DFT results

BH2 adsorbed on Rh(111) precovered with 1.3 acac per nm², 1.57 nm² cell, acac: acetylacetonate / rev-vdW-DF2 (remark: a bond is so stretched that an adsorbate may be little more than its pieces) / smallest bond length between B of the adsorbate and Rh of the surface 2.09 Å / smallest bond length between H of the adsorbate and Rh of the surface 1.63 Å / d(B–H) in the adsorbate 1.21 Å